DFT results

Crystal  Symmetry  Method  Bulk modulus [GPa]  measured
Zr<sub>6</sub>CoIn<sub>2</sub>  P-62m  HSE06 hybrid DFT  107  -
CaCu<sub>2</sub>  Imma  DFT (PBEsol)  67  -
BaYPd<sub>2</sub>Al<sub>4</sub>  Amm2  PET-OMAD-S (machine-learned potential)  69  -
Cs<sub>4</sub>BeP<sub>2</sub>  R-3m  HSE06 hybrid DFT  15  -
Hf<sub>2</sub>TiRh  P4/mmm  DFT (PBEsol)  147  -
Ga<sub>2</sub>Al<sub>5</sub>P<sub>7</sub>  R3m  DFT (PBEsol)  86  -
Hg5Se2Te3  R3m  PET-MAD-S 1.6 (machine-learned potential)  41  -
Zr<sub>2</sub>CN<sub>4</sub>  P-3m1  DFT (PBEsol)  170  -
Zr2AuZn  P4/mmm  SevenNet-0 (machine-learned potential)  114  -
Hf<sub>2</sub>NbGe  P4/mmm  PET-OMAD-S (machine-learned potential)  126  -
BaSrAg<sub>2</sub>Se<sub>3</sub>  Cm  SevenNet-0 (machine-learned potential)  36  -
rock salt NaBr  -  AFQMC  23  bulk modulus 19.9 GPa (NaCl structure, 298 K, adiabatic)
Ga<sub>2</sub>AlPN<sub>2</sub>  Imm2  DFT (PBEsol)  140  -
Ba<sub>2</sub>CuAgC  P4/mmm  MACE-MPA-0 (machine-learned potential)  34  -
CsRbPb2I6  Pmn21  r2SCAN meta-GGA  13  -
ordered PbS<sub>0.8</sub>Se<sub>0.2</sub>  I4/mmm  DFT (PBEsol)  58  -
BaRhIrGa2  I-4m2  SG4  79  -
RbGeH<sub>3</sub>  P2<sub>1</sub>/m  HISS  11  -
KGaSnS4  I-4  PET-MAD-S 1.6 (machine-learned potential)  21  -
Fr2SnCl4  I4/mmm  DFT (PBEsol)  19  -
LaBiAl<sub>2</sub>O<sub>6</sub>  R3  DFT (PBEsol)  172  -
LuCoIn<sub>5</sub>  P4/mmm  DFT (PBEsol)  80  -
LaAgGaIn  F-43m  DFT (PBEsol)  70  -
BaSrAuZn  R3m  DFT (PBEsol)  20  -
ordered Sn<sub>0.5</sub>Ge<sub>0.25</sub>Si<sub>0.25</sub>  P-4m2  DFT (PBEsol)  56  -
AuInSn  P4/nmm  DFT (PBEsol)  75  -
Y<sub>2</sub>Zn<sub>3</sub>Al  Cm  DFT (PBEsol)  76  -
VAuGa<sub>2</sub>  P4/mmm  HSE06 hybrid DFT  142  -
SbSeI  P6<sub>3</sub>mc  PET-OMat-S+D3(BJ) (machine-learned potential)  23  -
ordered Ni<sub>2</sub>Ga<sub>0.5</sub>Al<sub>0.5</sub>Sn  Pmmm  DFT (PBEsol)  148  -
Ba2La2O2Se2S  C2/m  HSE06 hybrid DFT  45  -
ordered Zn<sub>0.75</sub>Cd<sub>0.25</sub>S<sub>0.25</sub>Se<sub>0.5</sub>Te<sub>0.25</sub>  P1  r2SCAN meta-GGA  60  -